PBEsol on HSE06 geometries run on beta-CSi, Mo_Si defect, 3C polytype, charge 0, spin 1, about Td symmetry, nucleus: Mo with 4 C at 2.03 Å, part of the defect and with the most spin finished: spin density integrated over the atom's Voronoi cell = 1.378 electrons